{"compound": "indium monoselenide", "space_group": "I4/mcm", "system": "uniaxial strain ε = -1% along [001]", "expt.": "unstrained InSe (rhombohedral, R3m): band gap = 1.32 eV (indirect)", "method": "DFT (PBEsol)", "theoretical band-gap energy [eV]": 0.00}
{"compound": "S2TlY", "space_group": "P63/mmc", "method": "DFT (PBEsol)", "remark": "without LO-TO splitting", "maximum zone-center phonon frequency (no LO-TO splitting) [cm⁻¹]": 303}
{"compound": "CaGeHgSe3", "space_group": "P-6", "method": "r2SCAN meta-GGA", "average volume per atom [A^3/atom]": 31.5}
{"compound": "Bi2Sb2SeTe5", "space_group": "R3m", "system": "-2.25% (0001) biaxial strain", "method": "PBE+D3(BJ)", "a [Å]": 4.189, "c-axis lattice parameter [Å]": 61.06, "theoretical density [g/cc]": 7.402, "mean nearest-neighbor separation [Å]": 3.020, "smallest first-neighbour distance of selenium [Å]": 2.994, "longest Se bond length in the first coordination shell [Å]": 3.059}